First-principles data

gallium arsenide (110) contacted by yttrium monosilicide by r²SCAN → interface energy E_int -0.62 J m⁻²
diamond (100) contacted by Hf2Ga by r²SCAN → interface energy E_int 2.09 J m⁻²